First-principles data

bare (100) surface of TiN, ordered monolayer of the carboxylic acid C9H18O2 (R-COOH → RCOO* + ½ H2, R = octyl), surface density 3.74 molecules per nm², 1 in each cell; optB88-vdW on rev-vdW-DF2 geometries (remark: this kind of calculation missed its lab check; such changes were mostly too negative; noisy by about 0.05 eV); change in work function on coating: 0.19 eV
rearranged form of fluorinated β-Ga2O3(010), with terminal F and bridging F, after replacing 2.9 O per nm² by 2 F each, simulation cell with a 1.37 nm² cross-section parallel to the surface; HSE06//r2SCAN+rVV10 (remark: a rebuilt layer, which a real surface needn't reach); shift of the vacuum level from the unmodified surface (against the potential deep in the slab): -0.06 eV